Simulation summary

crystal & case & functional & remark & result \\
\hline
amorphous In-Ga-Zn-O (In:Ga:Zn = 1:2:1) & O atom (bonded to 1 In and 2 Ga; 3.67 Å from the defect) at an O vacancy (charge +2; the missing O was bonded to 1 Ga and 3 Zn; nearest metals Zn at 2.2 Å, Zn at 2.4 Å, Ga at 2.7 Å, Zn at 2.9 Å and In at 3.5 Å) & HSE06 on r²SCAN geometries & such values missed their lab check; a learned potential made the glass & quadrupole coupling C_Q of ¹⁷O 6.22 MHz \\
gas-phase abstraction from Pt(CH₃)₂(CO)₂ by atomic hydrogen to form Pt(CH₂)(CH₃)(CO)₂ and H₂ & - & ωB97X-D3(BJ) & - & Hirshfeld charge on the Pt in the first product 0.25 e; H-H distance (new bond in the second product) 0.76 Å; H-H Mayer bond order (new bond in the second product) 1.00 \\